Computed values

Compound & Space group & Case & Theory & Remark & Result \\
\hline
amorphous InGaZnO4 with a low mass density of 5.24 g cm⁻³ & - & In atom (bonded to 5 O; 3.56 Å from the defect) at interstitial H (charge -1; as H on metal; nearest metals Zn at 1.6 Å, Zn at 1.7 Å, Ga at 3.0 Å, In at 3.1 Å and Zn at 3.1 Å) & r2SCAN & such values missed their lab check, which had only other elements; a learned potential made the glass; usually not the lowest form at this charge; includes a lasting rearrangement of the glass & C_Q (e²qQ/h) of ¹¹⁵In 215 MHz; electric field gradient asymmetry parameter 0.28 \\
monoclinic HfO2 & - & Ta interstitial (Ta_i), net spin 1 μB at charge 0 and 0 μB at charge -1 & HSE06 & the host also self-traps holes; such energies were too low in their lab check & vertical PL energy, valence band hole captured by the defect at q = -1 4.39 eV; E_abs for hole photoemission to the valence band from q = 0 (vertical) 5.64 eV \\
amorphous SiO2 after drying, with 1.4 free OH/nm² and exposed, strained Si centers & - & surface Si atom (bonded to 3 O, and to N of the adsorbate; 1.5 Å below the adsorbate-free surface's top heavy atom) beside reacted Zr(NEtMe)4 (split into C9H24N3Zr (on O and Si) and C3H8N (on Si)), coverage 0.69 per nm² & r²SCAN+rVV10 & one small patch, and a learned potential made the glass; the surface is metastable, as it has a lower form; other products may be lower & smallest bonded Si–O distance 1.63 Å; Si-O bond length (max) 1.67 Å; surface–adsorbate Si–N bond length 1.78 Å \\
reaction MoCl* + H* → Mo* + HCl* on Mo/N-terminated β-Mo2N(001) & - & - & RPBE//rev-vdW-DF2 & this method puts whole depositions too far uphill & energy change of the surface reaction, each species adsorbed on its own 2.55 eV \\
CuAu-type In0.5Ga0.5As & - & C hopping between interstitial positions, an ordered alloy, path: the lowest for long-range travel within one plane, charge +2 & HSE06 & not checked against measurements & migration barrier 1.05 eV \\
clean (110) surface of molybdenum & - & reaction Mo(NtBu)2(NMe2)2 → Mo(NtBu)(NMe2)2* + NtBu* (Mo(NtBu)2(NMe2)2 = bis(tert-butylimido)bis(dimethylamido)molybdenum) at a full inhibitor layer of butylphosphonic acid (bound by BuPO3H2 → PC4H10O3* + ½ H2; 5.9 per nm²), 1.54 nm² cell & rev-vdW-DF2//r²SCAN+rVV10 & not checked against measurements; a structure isn't fully relaxed; a surface atom is drawn up, over an unknown barrier; from a constrained structure, not a true saddle; its electronic state is in doubt & ETS relative to the separated reactants 7.28 eV; activation energy from the adsorbed state 7.80 eV; inhibitor-induced shift in transition-state energy (inhibited minus uninhibited surface, each at its best site) 11.48 eV \\
CN(ads) on N-precovered Ru(0001) with an N areal density of 3.9 × 10^14 cm⁻² & - & 1.02 nm² cell & rev-vdW-DF2 & this method missed its lab check on clean surfaces; the search may have missed a lower arrangement of the layer & reaction energy to form it from the gases CH4, NH3 and H2 2.25 eV; coverage-induced change in adsorption energy from the clean surface (positive if weaker) 0.57 eV \\
CH3NCH2 adsorbed on N-terminated ε-TaN(10-11) & - & - & rev-vdW-DF2 & this method missed its lab check on binding energies & harmonic ΔG_ads at 200 °C, 10 Pa -1.89 eV; harmonic ΔG_ads at 300 °C, 10 Pa -1.61 eV; harmonic ΔG_ads at 400 °C, 10 Pa -1.34 eV \\
CH3I adspecies on the Si termination of TaSi2(10-12) & - & - & rev-vdW-DF2 & this method missed its lab check on binding energies & harmonic ΔG_ads at 200 °C, 10 Pa 0.53 eV; harmonic ΔG_ads at 300 °C, 10 Pa 0.75 eV; harmonic ΔG_ads at 400 °C, 10 Pa 0.97 eV \\
MoH2Cp2 adsorbed on Si-terminated Mo3Si(110) & - & - & optB88-vdW//rev-vdW-DF2 & the same calculation in rev-vdW-DF2 missed its lab check & Ead (negative = bound) -1.45 eV; formation energy relative to Mo(s), CH4(g) and H2(g) 10.33 eV \\
non-crystalline Ga-Zn oxide of metal composition Ga:Zn = 1:1 & - & Zn atom (neighbours O at 1.87, 1.89 and 2.02 Å; H at 1.90 Å; nearest metal Zn at 2.74 Å; 1.9 Å from the defect) at interstitial H (charge 0; as H on metal; nearest metals Zn at 1.8 Å, Zn at 1.9 Å, Zn at 2.2 Å, Zn at 2.6 Å and Zn at 2.8 Å) & r2SCAN & a learned potential made the glass; the structure isn't a minimum in HSE06; the isotropic part lacks core polarization; this form is never the stable one in HSE06 & ⁶⁷Zn Fermi contact coupling constant -40.4 MHz; ⁶⁷Zn hyperfine principal value (smallest in magnitude) -30.5 MHz; principal ⁶⁷Zn HFCC (middle in magnitude) -39.1 MHz; largest-magnitude principal value of the ⁶⁷Zn hyperfine tensor -51.5 MHz \\
β-Si3N4 & - & Au incorporated on the Si sublattice (Au_Si), in its lowest form at each charge & r2SCAN & not checked against measurements & relaxation volume in charge state -3 with the Fermi level at the valence band maximum 13.8 Å³; defect relaxation volume in charge state -3 at EF = E_CBM 6.9 Å³; sensitivity of the defect formation energy to biaxial tensile strain in the (001) plane, charge state -3, electron chemical potential at the VBM -333 meV/%; strain derivative of the defect formation energy for uniaxial stress along [100] (tensile strain positive), charge state -3, EF at the VBM, minimum over defect orientations -169 meV/%; formation energy change per unit tensile strain under [100] uniaxial stress, highest value over orientations, q = -3, EF at the valence band maximum 15 meV/% \\
(3 NH2 + 1 NH3) per 4 top Al atoms on AlN(0001) & - & reaction Mo(cht)(CO)3 → Mo(cht)(CO)2* + CO (Mo(cht)(CO)3 = tricarbonyl(cycloheptatriene)molybdenum), 1.00 nm² cell, gas at 10 Pa & transition-state theory on ωB97M-V//r²SCAN+rVV10 & r2SCAN+rVV10 missed its lab check on sticking probabilities; the polar slab has an unscreened field & Arrhenius activation energy at 250 °C, relative to the adsorbed state 1.59 eV; common logarithm of the forward reaction rate coefficient (per second, from the adsorbed state) at 250 °C -2.5; base-10 logarithm of the reverse rate coefficient in s⁻¹ at 250 °C 5.1; lg of the reactive collision probability at the surface at 250 °C -13.9 \\
wurtzite Al0.67Sc0.33N(0001) film sandwiched between two Pt(111) electrodes under short-circuit boundary conditions & - & 8 cation planes thick, ordered alloy with zigzag chains of the rarer cation, fcc Pt strained to fit the film, abrupt single-domain model, with 2/3 N added for each outermost cation at its top interface, polarized toward the top interface & RPBE on r²SCAN+rVV10 geometries & not checked against measurements; includes any change in the interface's reconstruction & ΔE vs. the stoichiometric interface (ref. N2, 0 K, uncorrected) 1.15 eV per N added \\
bulk NiCl2 & R-3m & etch reaction NiCl2(s) + 2 CO(g) → NiCl2(CO)2(g) & r²SCAN+rVV10 & - & energy change of the overall reaction per etched atom 0.58 eV \\
the gas-phase reaction Ti(N(CH3)2)4 + SiH(NH2)3 → TiH(N(CH3)2)3 + Si(NH2)3(N(CH3)2) & - & second reactant: a molecular model of a hydride on nitride; surface modeled: silicon nitride & ωB97X-D3(BJ) & - & new Ti–H bond length in the first product 1.73 Å; Mayer bond order of the new Ti-H bond in the first product 0.92; q_Hirshfeld(Ti) in product 1 0.43 e; newly formed Si–N bond distance in product 2 1.72 Å; MBO of the newly formed Si–N bond in product 2 1.11; Hirshfeld charge of the silicon atom in the second product 0.47 e \\
elementary step CH3N(CH2)NH2* + * → CH3N(CH)NH2* + H* on Rh(111) & - & - & RPBE//rev-vdW-DF2 & - & Ea from the adsorbed reactant 0.72 eV \\
hydroxylated wurtzite ZnO(0001), with 5.6 bridging OH per nm² & - & O atom (bonded to H and C, and to Zn of the surface; donating an H bond to O) of intact adsorbed acetic acid, coverage 0.92 per nm² & r²SCAN ΔSCF on r²SCAN+rVV10 geometries & not checked against measurements; the slab has an unscreened polarization field; at best metastable, as a reacted form is lower; a bond of the surface opens & ΔEB(O 1s) referenced to gas-phase AcOH (O bonded to H and C) -4.71 eV; initial-state part of the O 1s shift (relative to O bonded to H and C in gaseous AcOH) -2.44 eV; final-state (screening) part of the O 1s shift (relative to O bonded to H and C in gaseous AcOH) -2.27 eV \\
gas-phase formation of AlF2I and SiH2FI from AlF3 and SiH2I2 via ligand exchange & - & - & PBE0-D3(BJ)//ωB97X-D3(BJ) & not checked against measurements & ΔH‡ (298 K, singlet path, vs. separated reactants) -11.6 kJ/mol \\
TiI4* → TiI3* + I* on the Si-terminated C54-TiSi2(111) surface & - & - & RPBE//rev-vdW-DF2 & the saddle has no imaginary mode on a rigid slab; the saddle is mainly another motion than the bond's breaking; the reactant is unbound in this method, so this means little & Ea from the adsorbed reactant 0.08 eV \\
clean TiN(100) surface & - & reaction Ru(dmbd)(CO)3 → Ru(CO)3* + dmbd* (Ru(dmbd)(CO)3 = tricarbonyl(2,3-dimethylbutadiene)ruthenium) at a full inhibitor layer of pyridine (bound by pyridine → C5H4N* + ½ H2; 4.5 per nm²), 1.78 nm² cell, gas at 10 Pa & transition-state theory on r²SCAN+rVV10 & not checked against measurements; from a constrained structure, not a true saddle; its electronic state is in doubt; with estimated vibrations & Arrhenius activation energy at 250 °C, relative to the adsorbed state 5.84 eV; log10(A / s⁻¹) for the reaction from the adsorbed state at 250 °C 11.1; common logarithm of the forward reaction rate coefficient (per second, from the adsorbed state) at 250 °C -45.2 \\
substitutional Rh on the Al site at the Σ3 (112)[1-10] symmetric tilt grain boundary of CsCl-type RhAl & - & one antisite atom per 0.87 nm² & RPBE & not checked against measurements & E_seg(free surface) − E_seg(interface) per antisite atom in the Rice-Wang model, with E_seg negative if bound and the most stable site on either fracture surface 0.43 eV \\
gaseous Mo(CO)5(PH3) & - & name: pentacarbonyl(phosphine)molybdenum & ωB97X-D3(BJ) & - & max. bond angle C-Mo-P 180 deg \\
otherwise H-passivated (110) surface of Si & - & band of the wag of SiH2 bonded to Cl and Si (one mode per cell) at the reacting site after the step SiH2Cl2(g) → SiH2Cl* + Cl* (at two bonded surface atoms (bare Si and bare Si)), 1.3 nm² cell & PBEsol & not checked against measurements; the product may have lower forms & IIR per cell (E ⊥ surface) 86 km/mol \\